[MACE-MPA-0 (machine-learned potential)] ZrTa2Ga4 (space group #139): V/N = 17.1 Å3/atom
[r2SCAN meta-GGA] NbBiO5 (space group #85): V/N = 13.8 Å3/atom
[DFT (PBEsol)] SnGe (space group #24): V/N = 28.6 Å3/atom
[AM05] Ti2CuPb (space group #123): V/N = 16.7 Å3/atom